Compound	Space group	Case	Theory	Remark	Result	lab value
monoclinic AgMg2InSe4	Cm, monoclinic	-	r2SCAN+rVV10	-	lattice thermal conductivity along the a axis at 300 K from the Boltzmann transport equation with r2SCAN 0.82 W/(m K); BTE-calculated b-direction phonon thermal conductivity κ_ph at 300 K in r2SCAN 1.50 W/(m K); c-axis lattice thermal conductivity at 300 K from the Boltzmann transport equation with r2SCAN 1.02 W/(m K); MFP below which phonons contribute 50% of κ_lat at 300 K (r²SCAN, BTE) 6.8 nm; direction-averaged phonon thermal conductivity of the isotopically pure crystal at 300 K from the Boltzmann transport equation with r2SCAN 1.14 W/(m K); 4-phonon to total scattering rate ratio for heat-carrying modes (phonon BTE, r2SCAN, 300 K) 30.0 %	-
hexagonal TaPtAl	P6_3/mmc, hexagonal	-	Boltzmann equation in r2SCAN	-	off-diagonal share of the lattice thermal conductivity at 300 K from r2SCAN Boltzmann transport 1.02 %; average phonon broadening relative to mode frequency at 300 K from the BTE with the r2SCAN functional 1.42 %	-
monoclinic NaBa2Cu3S5	C2/m, monoclinic	-	r2SCAN, harmonic	-	highest lattice vibrational frequency from the r2SCAN meta-GGA 481 cm-1; lowest r2SCAN phonon frequency at zone-boundary points q = G/2 (negative if imaginary) 27 cm-1; r2SCAN ratio of the top to the bottom of the first phonon gap (1 if gapless) 1.59; r2SCAN rms vibrational amplitude of Ba per Cartesian direction at 0 K 0.0394 Å; barium phonon band centre ω_av (r2SCAN) 91 cm-1; ⟨F⟩_Ba (r²SCAN) 77 N/m	-
TiTa2O3	P4/mmm	-	r2SCAN+U	-	crystallographic density D_x 10.54 g/cm^3; E_hull (compound itself excluded from the hull) 96 meV/atom; N(E_F) 0.16 per eV per atom	-
hexagonal Ba5Tl3	P6_3/mcm, hexagonal	wavelength: 555, thickness: 10	PBEsol, for the best-conducting or the mean polarisation	above a zero of ε1 at 0.42 eV that is too damped to count	first plasmon energy E_p (best-conducting or mean polarisation) 5.63 eV	-
rock-salt TlBr	Fm-3m	-	r2SCAN with independent particles and HSE06's gap	-	Abbe number V_d 11.6; spread of the absorption onset energy E_onset between polarisations 0.00 eV; ε_∞ (IPA) 4.63; theoretical maximum solar cell efficiency for a film 500 nm thick 5.5 %; linear absorption coefficient at a wavelength of 589 nm 0.00 per μm	TlBr (Pm-3m): electronic permittivity 5.4 (table mostly at 300 K)
triclinic ordered KCdWTe2Br1.5Cl1.5	P-1, triclinic	-	r2SCAN+rVV10	-	crystallographic density D_x 5.50 g/cm^3; E_hull (compound itself excluded from the hull) 46 meV/atom; E_coh 3.48 eV/atom; N(E_F) 0.04 per eV per atom	-
CuPdO2	Pmna	-	r2SCAN+U	-	mean atomic volume 11.6 Å³/atom	-
hexagonal Zn2W3O8	P6_3mc, hexagonal	temperature: 300	Boltzmann equation in r2SCAN	-	average lattice thermal conductivity at 300 K (r2SCAN) 11.9 W/(m K); minimum over directions of the lattice thermal conductivity κ_l at 300 K from r2SCAN Boltzmann transport 6.97 W/(m K); highest-to-lowest directional ratio of lattice thermal conductivity κ_l at 300 K obtained by solving the BTE with r2SCAN force constants 2.06; average phonon broadening relative to mode frequency at 300 K from the BTE with the r2SCAN functional 1.10 %; off-diagonal share of the lattice thermal conductivity at 300 K from r2SCAN Boltzmann transport 2.00 %	-
monoclinic BONH2	Cc, monoclinic	-	r2SCAN	-	crystallographic density D_x 2.32 g/cm^3; E_hull (compound itself excluded from the hull) 19 meV/atom; E_coh 4.92 eV/atom	-
Ba9La2Ti12O36	Cm	-	r2SCAN	-	low-frequency dielectric constant 81.6	-
cubic TaIr6InB	F-43m, cubic	-	r2SCAN	-	calculated bandgap energy 0.00 eV	-
monoclinic YSb3Se6	P2_1/c, monoclinic	gap: HSE06, wavelength: 1310, height: 262	r2SCAN with the gap of HSE06, with independent particles	-	n_max at 1310 nm 3.41	-
cubic Sc3Au3Sb4	I-43d, cubic	-	r2SCAN, at 300 K with vibrations	-	r2SCAN volume at 300 K including vibrational effects 22.67 Å³/atom	-
(151)-oriented orthorhombic Sc2NbB5 surface	Cmcm, orthorhombic	-	r2SCAN	-	work function 3.91 eV	-
monoclinic ZrSe2S	P2_1/m, monoclinic	-	r2SCAN+rVV10	-	crystallographic density D_x 5.13 g/cm^3; E_hull (compound itself excluded from the hull) -14 meV/atom; E_coh 4.95 eV/atom	-
triclinic Be4Si11H21	P-1, triclinic	-	r2SCAN	-	mean atomic volume 16.4 Å³/atom	-
Sc2TiN3	Immm	-	r2SCAN	-	bulk modulus B 239 GPa	-
Y3Zr9Pt9Au3Sb14As2	R3	-	r2SCAN	-	mean atomic volume 21.5 Å³/atom	-
monoclinic P4Se3	P2_1/m, monoclinic	-	r2SCAN+rVV10	-	magnetic moment per atom 0.00 Bohr magnetons per atom	-
(021)-oriented orthorhombic LiPd3H4 surface	Pbam, orthorhombic	-	PBEsol	-	work function 4.46 eV	-
orthorhombic La12Ni5Bi	Immm, orthorhombic	-	r2SCAN	-	ΔH_f -0.32 eV/atom	-
(01-12)-oriented rhombohedral Al2(CN2)3 surface	R-3c, rhombohedral	-	r2SCAN	-	surface energy γ 0.54 J m-2	-
orthorhombic Mo3C2	Pnnm, orthorhombic	-	r2SCAN	-	modulus of rigidity (G) 175 GPa; E-modulus 442 GPa	-
cubic Li2PtAs	F-43m, cubic	-	phonons alone in r2SCAN, at 300 K	-	r2SCAN electron mean free path at 300 K 2.4 nm	-
trigonal AgScS2	P-3m1, trigonal	-	r2SCAN+rVV10	-	modulus of rigidity (G) 24 GPa; E-modulus 65 GPa	-
hexagonal HfRuSi	P-62m, hexagonal	-	r2SCAN	-	magnetic moment per atom 0.00 Bohr magnetons per atom	-
HfZr2Ta2O11	C2	-	r2SCAN	-	bulk modulus B 192 GPa	-
LaAsS	Pnma	temperature: 900, bands: hse06, carriers: electrons, doping: 19	strained cells' stresses (r2SCAN)	-	P-wave modulus (AMSET input) 130 GPa	-
orthorhombic Mg2ZnO3	Immm, orthorhombic	temperature: 300, grain: 20	Boltzmann equation in r2SCAN	-	average lattice thermal conductivity at 300 K from the Boltzmann transport equation with r2SCAN 17.30 W/(m K); minimum over directions of the lattice thermal conductivity κ_l at 300 K from r2SCAN Boltzmann transport 15.74 W/(m K); highest-to-lowest directional ratio of lattice thermal conductivity κ_l at 300 K obtained by solving the BTE with r2SCAN force constants 1.26; average phonon broadening relative to mode frequency at 300 K from the BTE with the r2SCAN functional 1.92 %; off-diagonal share of the lattice thermal conductivity at 300 K from r2SCAN Boltzmann transport 3.07 %; mean phonon thermal conductivity κ_ph at 300 K and 20 nm grain size calculated with the r2SCAN functional 5.6 W/(m K)	-
NaLiGeP2	P2/m	-	r2SCAN	-	mean atomic volume 19.7 Å³/atom	-
triclinic (PH4)Cl·3HF	P1, triclinic	-	r2SCAN+rVV10	-	ΔH_f -0.98 eV/atom	-